{"formula": "RbMnVCl6 (11-20)", "sg": "P312, no. 149", "case": "6.3 Å thick film", "xc": "LDA", "magnetic moment [μB per atom]": 0.78}
{"formula": "Cd2AlIn3O8", "sg": "R-3m, no. 166", "xc": "HSE06", "elastic Debye temperature [K]": 420.3}
{"formula": "Ti2Ni9Sb", "sg": "P4/mmm, no. 123", "xc": "PBEsol", "density of states within about 0.4 eV of the Fermi level [states/eV per atom]": 0.476}
{"formula": "In2BiSe4", "sg": "Imma, no. 74", "case": "Sb_Se defect (next to 1 Bi and 3 In), 1 out of 16", "xc": "WC", "density of states within about 0.4 eV of the Fermi level [states/eV per atom]": 0.215}
{"formula": "Ti2W5", "sg": "R-3m, no. 166", "xc": "EAM (force field)", "shear modulus (Hill average) [GPa]": 113.0, "Young's modulus (Hill average) [GPa]": 289.4, "elastic constant C11 [GPa]": 385.6, "elastic constant C12 [GPa]": 147.5, "elastic constant C13 [GPa]": 129.7, "elastic constant C33 [GPa]": 394.6}
{"formula": "Y3CuAl3Ge2", "sg": "P-62m, no. 189", "xc": "PET-OMAD-S (machine-learned potential)", "bulk modulus [GPa]": 83}
{"formula": "GaAl4AsSb4 (100)", "sg": "Imm2, no. 44", "case": "6.4 Å thick film", "xc": "HSEsol", "electron affinity [eV]": 4.80}
{"formula": "In3Al2P4As (100)", "sg": "C2, no. 5", "case": "13.6 Å thick film", "xc": "PBEsol", "surface energy [J/m²]": 1.35}
{"formula": "Ga2Al10SiAs5Sb6", "sg": "Cm", "case": "close pair", "xc": "PET-OMat-S (machine-learned potential)", "remark": "doubtful: the cells may differ in a second way, such as a distortion that only some of them made, so their differences needn't come from the stated change", "interaction energy of the pair (negative for attraction) [eV]": 0.173}
{"formula": "YTi2Co3", "sg": "P4/mmm, no. 123", "case": "Hf_Ti defect, 1 out of 8", "xc": "SOGGA", "remark": "doubtful: it includes the strain energy of another functional's geometry", "substitution energy [eV]": 0.94}
{"formula": "NbW2Mo (110)", "sg": "Fm-3m, no. 225", "case": "11.2 Å thick film", "xc": "SOGGA", "remark": "doubtful: it includes the strain energy of another functional's geometry", "surface energy [J/m²]": 3.44}
{"formula": "IrO3 (11-20)", "sg": "R-3c, no. 167", "case": "4.8 Å thick film", "xc": "HSE06", "remark": "doubtful: it includes the strain energy of another functional's geometry", "surface energy [J/m²]": 0.92}